Simulation summary

crystal & space group & case & method & remark & result \\
\hline
KZnSO4F & C2/c & - & SevenNet-l3i5 (machine-learned potential) & without LO-TO splitting & top zone-centre optical mode 1078 1/cm \\
MgCuZn2Se4 & I-42m & keeping the MgAgZn2Se4 lattice & HSE06 & without LO-TO splitting & top zone-centre optical mode 241 1/cm \\
Mg3BN3 & P4/mmm & -3% (001) biaxial strain & r2SCAN & doubtful: two programs disagree under PBEsol & c-axis phonon thermal conductivity κph at room temperature 19.58 W/(m·K) \\
MoGeSi & Cmmm & - & HISS+SOC & - & volume 13.8 Å³ per atom \\